We ran HSE06 on trigonal Ga2Al2N3As (P3m1) (at 5 GPa) (remark: without LO-TO splitting) and found that its highest zone-center phonon frequency is 737 cm-1.